the reaction HI* → H* + I* on Al-terminated θ-CuAl2(001) by r²SCAN+rVV10//rev-vdW-DF2 (remark: the same calculation in rev-vdW-DF2 missed its lab check) => activation barrier from the adsorbed reactant 0.03 eV, energy of the transition state relative to the gas-phase reactant -0.28 eV
the reaction SiHF* → SiF* + H* on Mo(321) by RPBE//rev-vdW-DF2 => activation barrier from the adsorbed reactant 0.01 eV
Hf–NH₃ bond cleavage in adsorbed Hf(NH₃), giving Hf* + NH₃*, on Hf/N-terminated HfN(100) by rev-vdW-DF2 (remark: this method missed its lab check; the program warned about an electronic state) => activation barrier from the adsorbed reactant 0.54 eV
CHCHCHCHCHCO* → CCHCHCHCHCO* + H* on Rh(111) by RPBE//rev-vdW-DF2 => activation barrier from the adsorbed reactant 0.37 eV
the reaction AlH* → Al* + H* on Al-terminated RuAl(100) by rev-vdW-DF2 (remark: this method missed its lab check) => activation barrier from the adsorbed reactant 0.68 eV
dissociation of Cu(acac)2* into Cu(CH₃C(O)CHC(CH₂)O)(acac)* and H* on the Cu(111) surface, acac: acetylacetonate by RPBE//rev-vdW-DF2 (remark: the reactant is unbound in this method, so this means little) => activation barrier from the adsorbed reactant 1.53 eV
surface reaction Al(N(CH₃)₂)(acac)(ads) → Al(acac)(ads) + N(CH₃)₂(ads) on the Al/Co termination of CoAl(110), acac: acetylacetonate by r²SCAN+rVV10//rev-vdW-DF2 (remark: the same calculation in rev-vdW-DF2 missed its lab check; the slab's lower magnetic state isn't used) => activation barrier from the adsorbed reactant 0.79 eV
AlCl₃* → AlCl₂* + Cl* on W(110) by rev-vdW-DF2 (remark: this method missed its lab check; it probably has a faster way to split) => activation barrier from the adsorbed reactant 0.02 eV, energy of the transition state relative to the gas-phase reactant -2.43 eV
SiH(CH₃)₃* → SiH(CH₃)₂* + CH₃* on Ni(111) by optB88-vdW//rev-vdW-DF2 (remark: the same calculation in rev-vdW-DF2 missed its lab check; it probably has a faster way to split) => activation barrier from the adsorbed reactant 1.34 eV, energy of the transition state relative to the gas-phase reactant 0.81 eV
CH₃N(CH₃)CH₂CN(CH₂)CH₃* dissociation to CH₃N(CH₂)CCH₂* + N(CH₃)₂* on NiSi₂(111)-Si by rev-vdW-DF2 (remark: this method missed its lab check) => activation barrier from the adsorbed reactant 0.62 eV
the reaction Si(CH3)3(OC(CF3)(CHC(CF3)(O)))* → hfac* + Si(CH3)3* on Ir(111), hfac: hexafluoroacetylacetonate by optB88-vdW//rev-vdW-DF2 (remark: the same calculation in rev-vdW-DF2 missed its lab check) => activation barrier from the adsorbed reactant 1.21 eV, energy of the transition state relative to the gas-phase reactant -0.94 eV
splitting of chemisorbed TaCl₃ into adsorbed TaCl₂ and a chlorine adatom on Si-terminated TaSi₂(10-12) by RPBE//rev-vdW-DF2 (remark: the surface itself rearranges; may be bound too weakly, as this method favours another spin; the saddle is mainly another motion than the bond's breaking) => activation barrier from the adsorbed reactant 0.34 eV
the reaction SiCl2CH3* → CH3* + SiCl2* on Si-terminated MnP-type RhSi(011) (axes b < a < c) by r²SCAN+rVV10//rev-vdW-DF2 (remark: the same calculation in rev-vdW-DF2 missed its lab check) => activation barrier from the adsorbed reactant 0.89 eV
reaction Ru(EtCp)(dmpd)* → Ru(CH3C(CH2)CHC(CH2)CH2)(EtCp)* + H* on Ru(10-15), dmpd: 2,4-dimethylpentadienyl by optB88-vdW//rev-vdW-DF2 (remark: the same calculation in rev-vdW-DF2 missed its lab check; the barrier may be far too high, as the path may not begin at the reactant's lowest pose) => activation barrier from the adsorbed reactant 1.20 eV, energy of the transition state relative to the gas-phase reactant -2.97 eV
reaction cyclo[CH2CH2CH2CH2CH2CH]* → cyclo[CH2CH2CH2CH2CHCH]* + H* on Si-terminated C49-TiSi2(021) (axes a < c < b) by RPBE//rev-vdW-DF2 => activation barrier from the adsorbed reactant 1.42 eV
bond scission in CH₃CH₂CH₂CH* yielding CH₃CH₂CH₂C* + H* on Si-terminated TiSi(210) (axes chosen so that b < c < a) by r²SCAN+rVV10//rev-vdW-DF2 (remark: the same calculation in rev-vdW-DF2 missed its lab check) => activation barrier from the adsorbed reactant 0.99 eV